At the DD-PBE0 on HSE06 geometries level, the point defect Mg_C in diamond (C) (charge -1, spin 1/2, about C3v symmetry, nucleus: C with 3 C at 1.48 to 1.49 Å and 1 Mg at 1.83 Å, 3.03 Å from the atom with the most spin, mean of 3 alike) shows a ¹³C isotropic hyperfine parameter a_iso of 6.12 MHz, a ¹³C anisotropic hyperfine parameter b (A∥ = a + 2b) of 5.93 MHz and a net spin within the atom's Voronoi cell of 0.044 electrons. According to HSE06, the point defect V_Si in 3C-SiC (3C polytype, charge +1, spin 1/2, about C2v symmetry, nucleus: C with 3 Si at 1.86 to 1.87 Å, 3.44 Å from the atom with the most spin, mean of 2 alike) (remark: a lower, rearranged state exists; the state is in doubt; may be spin-contaminated) has a ¹³C isotropic hyperfine parameter a_iso of -38.9 MHz, a ¹³C anisotropic hyperfine parameter b (A∥ = a + 2b) of -30.6 MHz, a net spin within the atom's Voronoi cell of -0.360 electrons, an integrated s spin density inside the atomic PAW sphere of -0.011 electrons and a PAW-sphere p spin population of the atom of -0.168 electrons. At the PBEsol on HSE06 geometries level, a nearest-neighbor C_O–C_O pair in low quartz (SiO2) (charge +1, spin 1/2, about C1 symmetry, nucleus: C with 1 C at 1.30 Å and 2 Si at 1.82 to 1.88 Å, part of the defect, 1.3 Å from the atom with the most spin) (remark: this charge is never the stable one) shows a ¹³C isotropic hyperfine parameter a_iso of -12.1 MHz, a ¹³C anisotropic hyperfine parameter b (A∥ = a + 2b) of 22.9 MHz and a net spin within the atom's Voronoi cell of 0.216 electrons.